Computed values

With LAK ΔSCF on r²SCAN geometries, we obtain for a random atom in amorphous In-Ga-Zn-O (In:Ga:Zn = 1:3:6) (defect-free) (remark: not checked against measurements; a learned potential made the glass) a ΔE_B(Ga 2p) relative to the Ga average in the defect-free film (mean of 8 sites) of -0.06 eV, a ΔBE(Ga 2p) relative to the Ga mean in the defect-free film (min of 8 sites) of -0.36 eV, a Ga 2p core-level shift (CLS) from the mean Ga 2p BE of the defect-free film, maximum across 8 sites of 0.38 eV, a dispersion (1 s.d.) of gallium 2p core-level shifts among 8 sites of 0.22 eV, a ΔE_B(In 3d) relative to the In average in the defect-free film (mean of 8 sites) of 0.09 eV and a ΔBE(In 3d) relative to the In mean in the defect-free film (min of 8 sites) of -0.14 eV.